First-principles data

DFT-r2SCAN run on BiTi/a-ZrO2 gate stack (remark: a learned potential made the glass) finished: work function of the metal surface exposed by separating the interface = 3.77 eV, ideal work of separation with unrelaxed surfaces = 1.22 J/m²
DFT-r2SCAN run on Tc3Ti/a-Al2O3 gate stack (remark: a learned potential made the glass) finished: work function of the metal surface exposed by separating the interface = 3.92 eV, ideal work of separation with unrelaxed surfaces = 2.75 J/m²